monoclinic GeSe in C2/m was studied in HSE, where its calculated electronic band gap equals 0.2 eV. When GeSe (orthorhombic, Pnma) is measured, the band gap is 1.1 eV (indirect).